DFT results

When TiZn2 (space group Fd-3m) is calculated with DFT-r2SCAN, the total magnetic moment per atom is 0.45 μB/atom.
When trigonal Ca<sub>3</sub>Cr<sub>2</sub>H<sub>12</sub> (space group P-3m1, #164) is calculated with DFT-r2SCAN, the total magnetic moment per atom is 0.00 μB/atom.
We ran r²SCAN+rVV10 on AgIrCl6 (space group C2) and found that its total magnetic moment per atom is 0.00 μB/atom.
We ran DFT-r2SCAN on rhombohedral Ti<sub>2</sub>MnPtSb<sub>2</sub> (space group R3m, #160) and found that its total magnetic moment per atom is 0.17 μB/atom.
When cubic Fr<sub>2</sub>LiYbCl<sub>6</sub> (space group Fm-3m, #225) is calculated with r²SCAN+rVV10, the total magnetic moment per atom is 0.10 μB/atom.
When monoclinic PaTeI<sub>2</sub> (space group Cm, #8) is calculated with r²SCAN+rVV10, the total magnetic moment per atom is 0.25 μB/atom.
When monoclinic Fe<sub>2</sub>Al<sub>9</sub> (space group P2<sub>1</sub>/c, #14) is calculated with DFT-r2SCAN, the total magnetic moment per atom is 0.08 μB/atom.
When tetragonal Cu<sub>2</sub>MnSnTe<sub>4</sub> (space group I-42m, #121) is calculated with r²SCAN+rVV10, the total magnetic moment per atom is 0.00 μB/atom.